Simulation summary

| formula | case | functional | remark | result |
|---|---|---|---|---|
| amorphous HfO2 surface with an OH density of 6.7 nm⁻² | (cyclopentadienyl)tris(dimethylamido)zirconium adsorbed on a full inhibitor layer of (dimethylamino)trimethylsilane (bound by SiMe3(NMe2) + H* → SiC3H9* + C2H7N; 2.5 per nm²), 1.19 nm² periodic slab model | transition-state theory on ωB97M-V//r²SCAN+rVV10 | not checked against measurements; one patch of a glass that a learned potential made; with estimated vibrations | Arrhenius activation energy of molecular desorption (250 °C) 0.81 eV; log10 of the rate constant of molecular desorption in s⁻¹ (150 °C) 9.3; log10 of the rate constant of molecular desorption in s⁻¹ (250 °C) 11.2; log10 of the rate constant of molecular desorption in s⁻¹ (350 °C) 12.4 |
| a-MoO3 surface (4.1 OH nm⁻²) representing the native oxide of molybdenum | MoO2Cl2 adsorbed on a full inhibitor layer of acetic acid (bound by AcOH + OH* → C2H3O2* + H2O; 4.1 per nm²), 1.46 nm² periodic slab model | transition-state theory on ωB97M-V//r²SCAN+rVV10 | not checked against measurements; a structure isn't fully relaxed; one patch of a glass that a learned potential made; the reference layer relaxed to a lower form; with estimated vibrations | Arrhenius activation energy of molecular desorption (400 °C) 0.72 eV; log10 of the rate constant of molecular desorption in s⁻¹ (250 °C) 11.1; log10 of the rate constant of molecular desorption in s⁻¹ (400 °C) 12.7 |
| clean (100)-oriented TiN surface | bis(acetylacetonato)dioxomolybdenum adsorbed on a full inhibitor layer of aniline (bound by aniline → C6H6N* + ½ H2; 4.5 per nm²), less one molecule per cell,, 1.78 nm² periodic slab model | transition-state theory on r²SCAN+rVV10 | not checked against measurements; it binds more strongly between the inhibitors; its electronic state is in doubt; rates may be too high at low temperature; with estimated vibrations | Arrhenius activation energy of molecular desorption (250 °C) 0.80 eV; log10 of the prefactor of molecular desorption in s⁻¹ (250 °C) 18.6; log10 of the rate constant of molecular desorption in s⁻¹ (150 °C) 9.0; log10 of the rate constant of molecular desorption in s⁻¹ (250 °C) 10.8; log10 of the rate constant of molecular desorption in s⁻¹ (350 °C) 12.1 |
| bare W(110) | MoCl5 adsorbed on a full inhibitor layer of benzenethiol (bound by PhSH → C6H5S* + ½ H2; 2.0 per nm²), less one molecule per cell,, 1.48 nm² cell | transition-state theory on rev-vdW-DF2//r²SCAN+rVV10 | not checked against measurements; with estimated vibrations | Arrhenius activation energy of molecular desorption (400 °C) 6.32 eV; log10 of the rate constant of molecular desorption in s⁻¹ (250 °C) -42.2; log10 of the rate constant of molecular desorption in s⁻¹ (400 °C) -28.6; log10 of the rate constant of molecular desorption in s⁻¹ (550 °C) -20.0 |
| dried a-SiO2 with strained, exposed Si sites and 1.4 free OH/nm² | bis(ethylcyclopentadienyl)ruthenium adsorbed on a full inhibitor layer of aniline (bound by aniline → C6H6N* + H*; 1.4 per nm²), less one molecule per cell,, 1.45 nm² periodic slab model | transition-state theory on HSE06-D3(BJ)//r²SCAN+rVV10 | not checked against measurements; crowded by its periodic images; one patch of a glass that a learned potential made; the slab has a lower form; with estimated vibrations | Arrhenius activation energy of molecular desorption (250 °C) 1.12 eV; log10 of the rate constant of molecular desorption in s⁻¹ (150 °C) 4.8; log10 of the rate constant of molecular desorption in s⁻¹ (250 °C) 7.4; log10 of the rate constant of molecular desorption in s⁻¹ (350 °C) 9.1 |
| β-Si3N4(0001) with 6.0 OH and 6.0 NH per nm², carrying the product of O-H* + Ru(EtCp)(dmpd) → O-Ru(EtCp)* + Hdmpd | H2 adsorbed, 1.50 nm² periodic slab model | transition-state theory on ωB97M-V//r²SCAN+rVV10 | not checked against measurements; includes a rearrangement of the surface; the reference surface relaxed to a lower form; the slab has a lower form | Arrhenius activation energy of molecular desorption (250 °C) 0.42 eV; log10 of the rate constant of molecular desorption in s⁻¹ (150 °C) 10.2; log10 of the rate constant of molecular desorption in s⁻¹ (250 °C) 11.2; log10 of the rate constant of molecular desorption in s⁻¹ (350 °C) 11.8; log10 of the rate constant of molecular desorption in s⁻¹ (450 °C) 12.3 |
| Ru(0001)-(1×1)-H with H in fcc sites | MoF6 adsorbed, 1.01 nm² periodic slab model | transition-state theory on r²SCAN+rVV10 | not checked against measurements; a structure isn't fully relaxed; another reaction may be faster | Arrhenius activation energy of molecular desorption (250 °C) 0.50 eV; log10 of the prefactor of molecular desorption in s⁻¹ (250 °C) 15.0; log10 of the rate constant of molecular desorption in s⁻¹ (150 °C) 9.1; log10 of the rate constant of molecular desorption in s⁻¹ (250 °C) 10.2; log10 of the rate constant of molecular desorption in s⁻¹ (350 °C) 11.0; log10 of the rate constant of molecular desorption in s⁻¹ (450 °C) 11.5 |
| Si(100)-(2×1), with one OH and one H on each dimer, and every OH on the same side of the row | tricarbonyl(trimethylenemethane)ruthenium adsorbed on a full inhibitor layer of (dimethylamino)trimethylsilane (bound by SiMe3(NMe2) + H* → SiC3H9* + C2H7N; 3.4 per nm²), less one molecule per cell,, 1.18 nm² cell | transition-state theory on r²SCAN+rVV10 | not checked against measurements; with estimated vibrations | Arrhenius activation energy of molecular desorption (250 °C) 0.64 eV; log10 of the prefactor of molecular desorption in s⁻¹ (250 °C) 17.6; log10 of the rate constant of molecular desorption in s⁻¹ (150 °C) 9.9; log10 of the rate constant of molecular desorption in s⁻¹ (250 °C) 11.4; log10 of the rate constant of molecular desorption in s⁻¹ (350 °C) 12.4 |
| 4H-SiC(0001) with 1 ML of OH (one atop each surface Si) | (cyclopentadienyl)tris(dimethylamido)hafnium adsorbed, 0.98 nm² periodic slab model | transition-state theory on optB88-vdW//r²SCAN+rVV10 | not checked against measurements; on the hexagonally stacked one of this polytype's two terraces | Arrhenius activation energy of molecular desorption (250 °C) 0.86 eV; log10 of the rate constant of molecular desorption in s⁻¹ (150 °C) 8.8; log10 of the rate constant of molecular desorption in s⁻¹ (250 °C) 10.8; log10 of the rate constant of molecular desorption in s⁻¹ (350 °C) 12.1; log10 of the rate constant of molecular desorption in s⁻¹ (450 °C) 13.1 |
| bare copper(111) | RuO4 adsorbed on a full inhibitor layer of 1-octanethiol (bound by OctSH → C8H17S* + ½ H2; 6.1 per nm²), less one molecule per cell,, 1.48 nm² periodic slab model | transition-state theory on optB88-vdW//r²SCAN+rVV10 | not checked against measurements; with estimated vibrations | Arrhenius activation energy of molecular desorption (250 °C) 2.64 eV; log10 of the rate constant of molecular desorption in s⁻¹ (150 °C) -14.4; log10 of the rate constant of molecular desorption in s⁻¹ (250 °C) -8.4; log10 of the rate constant of molecular desorption in s⁻¹ (350 °C) -4.3 |
| amorphous Al2O3 surface with an OH density of 7.2 nm⁻² | WOCl4 adsorbed on a full inhibitor layer of (dimethylamino)trimethylsilane (bound by SiMe3(NMe2) + H* → SiC3H9* + C2H7N; 2.7 per nm²), 1.11 nm² periodic slab model | transition-state theory on HSE06-D3(BJ)//r²SCAN+rVV10 | not checked against measurements; one patch of a glass that a learned potential made; the slab has a lower form; with estimated vibrations | Arrhenius activation energy of molecular desorption (400 °C) 0.74 eV; log10 of the rate constant of molecular desorption in s⁻¹ (250 °C) 9.6; log10 of the rate constant of molecular desorption in s⁻¹ (400 °C) 11.2; log10 of the rate constant of molecular desorption in s⁻¹ (550 °C) 12.2 |
| bare tetragonal W2N(001), of the β-Mo2N type | MoO2Cl2 adsorbed on a full inhibitor layer of (dimethylamino)trimethylsilane (bound by SiMe3(NMe2) → SiC5H14N* + ½ H2; 2.0 per nm²), 1.46 nm² cell | transition-state theory on optB88-vdW//r²SCAN+rVV10 | not checked against measurements; its electronic state is in doubt; the slab has a lower form; with estimated vibrations | Arrhenius activation energy of molecular desorption (400 °C) 5.41 eV; log10 of the rate constant of molecular desorption in s⁻¹ (250 °C) -32.7; log10 of the rate constant of molecular desorption in s⁻¹ (400 °C) -21.1; log10 of the rate constant of molecular desorption in s⁻¹ (550 °C) -13.7 |
| Mo(110), with half a layer of O in threefold hollows (2×1) | tetrakis(dimethylamido)hafnium adsorbed on a full inhibitor layer of (dimethylamino)trimethylsilane (bound by SiMe3(NMe2) → SiC3H9* + C2H6N*; 1.1 per nm²), 1.82 nm² cell | transition-state theory on r²SCAN+rVV10 | not checked against measurements; it binds more strongly between the inhibitors; rates may be too high at low temperature; with estimated vibrations | Arrhenius activation energy of molecular desorption (250 °C) 0.74 eV; log10 of the prefactor of molecular desorption in s⁻¹ (250 °C) 19.1; log10 of the rate constant of molecular desorption in s⁻¹ (150 °C) 10.2; log10 of the rate constant of molecular desorption in s⁻¹ (250 °C) 11.9; log10 of the rate constant of molecular desorption in s⁻¹ (350 °C) 13.1 |
| bare Pt(111) | MoO2Cl2 adsorbed on a full inhibitor layer of butylphosphonic acid (bound by BuPO3H2 → PC4H10O3* + ½ H2; 4.8 per nm²), 1.67 nm² cell | transition-state theory on optB88-vdW//r²SCAN+rVV10 | not checked against measurements; with estimated vibrations | Arrhenius activation energy of molecular desorption (400 °C) 0.66 eV; log10 of the rate constant of molecular desorption in s⁻¹ (250 °C) 11.0; log10 of the rate constant of molecular desorption in s⁻¹ (400 °C) 12.5 |
| bare CoSi2(111), ending in a Si-Co-Si trilayer | MoCl5 adsorbed on a full inhibitor layer of butanethiol (bound by BuSH → C4H9S* + H*; 3.6 per nm²), less one molecule per cell,, 1.10 nm² cell | transition-state theory on rev-vdW-DF2//r²SCAN+rVV10 | not checked against measurements; with estimated vibrations | Arrhenius activation energy of molecular desorption (400 °C) 1.88 eV; log10 of the rate constant of molecular desorption in s⁻¹ (250 °C) 0.7; log10 of the rate constant of molecular desorption in s⁻¹ (400 °C) 4.7; log10 of the rate constant of molecular desorption in s⁻¹ (550 °C) 7.3 |
| native-oxide model for ruthenium consisting of a disordered RuO2 layer on Ru(0001) with 3.8 OH per square nanometre | bis(ethylcyclopentadienyl)ruthenium adsorbed on a full inhibitor layer of pyridine (bound by pyridine → pyridine*; 1.9 per nm²), less one molecule per cell,, 1.57 nm² periodic slab model | transition-state theory on optB88-vdW//r²SCAN+rVV10 | not checked against measurements; its electronic state is in doubt; one patch of a glass that a learned potential made; with estimated vibrations | Arrhenius activation energy of molecular desorption (250 °C) 1.56 eV; log10 of the rate constant of molecular desorption in s⁻¹ (150 °C) -0.4; log10 of the rate constant of molecular desorption in s⁻¹ (250 °C) 3.2; log10 of the rate constant of molecular desorption in s⁻¹ (350 °C) 5.6 |